DFT results

Crystal & Space group & Case & Method & Remark & Result \\
\hline
Ta5TiFe2 & P-4m2 & - & EAM (force field) & - & volume 16.5 Å³ per atom \\
anti-Th3P4-type Gd$_4$Sb$_3$ & - & In-on-Sb substitution, 1 out of 12 & PBEsol & - & lattice constant a 9.187 Å; mean distance from the doped site to its 8 nearest neighbours 3.189 Å; change in volume per atom 0.206 % \\
TaSe2 & P-6m2 & Pt substituting for Ta (site 3 of 3), 25% Pt & optPBE-vdW & - & density of states within about 0.4 eV of the Fermi level 0.700 states/eV per atom \\
(100) NbNi$_2$Pt$_6$ surface & C2/m, monoclinic & 11.0 Å thick layer & vdW-DF3-opt2 & doubtful: it includes the strain energy of another functional's geometry & surface energy 2.14 J/m² \\